Simulation summary

[transition-state theory on r²SCAN+rVV10] OSG (SiCOH) with two methyl groups per three Si atoms (modeled as Si₂₇C₁₈O₄₅H₅₄), reaction Si-CH3 + HF → Si-F + CH4 of one molecule with one Si-CH3 bond, site selected as typical, Si–C distance 1.83 Å, first shell of 3 O and 1 C for the attacked Si, 3 H and 1 Si for the leaving C, Si–C–neighbor angles 110°, 110°, 113° (remark: not checked against measurements; the glass is a bond-switching model; no tunnelling or back reaction): lg A at 25 °C (prefactor A in s⁻¹, incl. ZPVE contribution) = 13.6, log10 of the rate constant in s⁻¹ from the pre-reaction complex at 400 °C = -1.1, decadic logarithm of the rate in s⁻¹, normalised per bond, with the dissolved molecules in equilibrium with 1 bar of gas at 400 °C = -4.4, lg A at 400 °C (prefactor A in s⁻¹, incl. ZPVE contribution) = 12.7, log10 of the rate constant in s⁻¹ from the pre-reaction complex at 900 °C = 4.5, decadic logarithm of the rate in s⁻¹, normalised per bond, with the dissolved molecules in equilibrium with 1 bar of gas at 900 °C = 0.0
[harmonic transition-state theory on optB88-vdW//rev-vdW-DF2] SiBrI* → SiBr* + I* on the Si-terminated TaSi₂(101̄2) surface (remark: the same calculation in rev-vdW-DF2 missed its lab check on barriers): log10(k_f/s⁻¹) at 200 °C = 12.3, log10(k_f/s⁻¹) at 300 °C = 12.4, log10(k_f/s⁻¹) at 400 °C = 12.4
[r²SCAN] a-Ga-Zn-O (cation ratio Ga:Zn = 1:2), O atom (bonded to 4 Zn; 2.78 Å from the defect) at interstitial H (charge -1; as H on metal; nearest metals Zn at 1.7 Å, Zn at 1.7 Å, Zn at 2.8 Å, Ga at 2.8 Å and Zn at 3.1 Å) (remark: such values missed their lab check; a learned potential made the glass; usually not the lowest form at this charge): ¹⁷O quadrupole coupling constant (C_Q) = 2.94 MHz, η_Q = 0.62
[r²SCAN+rVV10] wurtzite GaN alloyed with Zn and Nb at 4.17% and 2.08% of the cation sites, respectively, zero stress, one Ga₄₅Zn₂NbN₄₈ special quasirandom structure (SQS): average Born dynamical charge of Ga transverse to the c axis = 2.66 e, mean Z*_33 of Ga (3 ∥ c) = 2.79 e, average Born dynamical charge of Zn transverse to the c axis = 1.89 e, mean Z*_33 of Zn (3 ∥ c) = 2.02 e, average Born dynamical charge of Nb transverse to the c axis = 3.86 e, mean Z*_33 of Nb (3 ∥ c) = 4.53 e
[r²SCAN+rVV10] adsorption system of TiI₄ on hydroxylated Al₂O₃(0001) (α phase), 15.3 bridging OH nm^-2, molecular adsorbate, areal density 0.73 nm⁻² (remark: not checked against measurements): adsorption energy (negative if bound) = -1.63 eV
[HSE] 4H-SiC in P63mc, Cr on Si's site, 4H polytype, charge -2, spin 2, on the quasi-cubic site of Si, about C3v symmetry, nucleus: Cr with 4 C at 2.05 to 2.07 Å, part of the defect and with the most spin (remark: transition-metal guests' couplings missed their lab check; the orbital term is left out, and may be large): Fermi contact hyperfine coupling of ⁵³Cr = 15.4 MHz, ⁵³Cr dipolar hyperfine coupling A_dip (A∥ = A_iso + 2A_dip) = 5.33 MHz
[r²SCAN] GaN in P63mc, wurtzite structure, in compression along [0001], other stresses relaxed: d(Ga–N) of the most stretched bond at compressive strain ε_c = 0% = 1.949 Å, d(Ga–N) of the most stretched bond at compressive strain ε_c = 0.8% = 1.947 Å, d(Ga–N) of the most stretched bond at compressive strain ε_c = 2% = 1.945 Å, d(Ga–N) of the most stretched bond at compressive strain ε_c = 4% = 1.941 Å, d(Ga–N) of the most stretched bond at compressive strain ε_c = 6% = 1.939 Å, d(Ga–N) of the most stretched bond at compressive strain ε_c = 8% = 1.937 Å
[scalar-relativistic LDA] isolated B⁰–Tl⁰ atom pair, lowest potential curve found, separated-atom asymptote set to zero (remark: not checked against measurements; lacks spin-orbit coupling, which matters here): interatomic potential energy U(r) at r = 0.8 Å = 134.9 eV, interatomic potential energy U(r) at r = 0.9 Å = 82.80 eV, interatomic potential energy U(r) at r = 1 Å = 51.87 eV, interatomic potential energy U(r) at r = 1.1 Å = 32.77 eV, interatomic potential energy U(r) at r = 1.2 Å = 20.55 eV, interatomic potential energy U(r) at r = 1.3 Å = 12.53 eV
[rev-vdW-DF2] CH₂NH₂* → CH₂* + NH₂* reaction on aluminum-terminated γ-TiAl(110) (remark: this method missed its lab check): E_TS − E_IS, with the adsorbed reactant as initial state = 0.80 eV
[rev-vdW-DF2] one Sc atom on defect-free freestanding single-layer 1H-NbS₂, at its final position after adsorption (remark: the same calculation in r2SCAN+rVV10 missed its lab check): distance from the sheet's mid-plane = 2.67 Å
[a collision-limit estimate on PBE0-D3(BJ)] gas-phase reaction Fe(mmp)3 → Fe(mmp)2 + mmp, mmp: 1-methoxy-2-methyl-2-propoxo (remark: not checked against measurements): upper bound on log10(k∞/s⁻¹) at 200 °C = -6.4, upper bound on log10(k∞/s⁻¹) at 300 °C = -1.5, upper bound on log10(k∞/s⁻¹) at 400 °C = 1.9
[rev-vdW-DF2//r²SCAN+rVV10] F-adsorbed diamond(100) (θ = 11.9 F/nm², clean starting surface: 2×1, symmetric dimers), removal of one surface atom as CF2(g), in-plane supercell area: 1.01 nm2 (remark: not checked against measurements; an upper bound; r2SCAN+rVV10's magnetism here may be an artefact): energy of removal at the most favourable site found, using surface ligands where any are needed = 7.45 eV
[rev-vdW-DF2//r²SCAN+rVV10] α-cristobalite SiO2(101) with 4.9 Si-H per nm², etch step (*O)3SiH + HF(g) + NH3(g) → (*O)3SiF + H2(g) + NH3(g) (HF replacing H, with NH3 as the proton's relay), lateral cell size: 1.63 nm² (remark: not checked against measurements): E_coads (both molecules before reaction, negative when bound) = -0.89 eV, E(separated products) − E(separated reactants) = -1.37 eV, relative energy of the adsorbed product state (separated reactants = 0) = -1.62 eV, total desorption energy of the two gaseous products = 0.25 eV
[transition-state theory on r²SCAN+rVV10] clean Ru(0001), reaction SiMe2Cl2 → SiC2H6* + Cl* + Cl* (in which further bonds part too; SiMe2Cl2 = dichlorodimethylsilane), 1.01 nm² surface unit cell, gas-phase pressure of 10 Pa (remark: this method missed its lab check on sticking probabilities; other bonds change too; with estimated vibrations): log10 of the net turnover frequency in s⁻¹ at 150 °C, neglecting competing reactions = 4.0, log10 of the net turnover frequency in s⁻¹ at 250 °C, neglecting competing reactions = 3.3, log10 of the net turnover frequency in s⁻¹ at 350 °C, neglecting competing reactions = 2.9, log10 of the net turnover frequency in s⁻¹ at 450 °C, neglecting competing reactions = 2.5
[r²SCAN + Boltzmann transport with a constant relaxation time] ScPtGe in No. 62, relaxed using the r2SCAN functional, b the shortest axis and c the longest (remark: this method missed its lab check on Hall coefficients for a constant mean free path; so anisotropic that a polycrystal's value can lie far from the mean): weak-field ordinary Hall coefficient at 295 K with the magnetic field along the a axis = 7.25 ×10⁻¹⁰ m³/C, ordinary R_H (B ∥ b, B → 0, 295 K) = 2.30 ×10⁻¹⁰ m³/C, ordinary Hall coefficient R_0 in the low-field limit (T = 295 K, H ∥ c, negative for electrons) = 2.66 ×10⁻¹⁰ m³/C, directional mean of the ordinary Hall coefficient for ω_cτ ≪ 1 at 295 K (R_H < 0 for electrons) = 4.07 ×10⁻¹⁰ m³/C
[r²SCAN with semicore states] amorphous mixed oxide of indium, gallium and zinc in the atomic proportions 5:1:3, O atom (bonded to 3 In and 1 Zn at 1.98 to 2.39 Å), quenched sample no. 2, free of defects (remark: such values missed their lab check; a learned potential made the glass): ¹⁷O quadrupole coupling constant (C_Q) = 2.98 MHz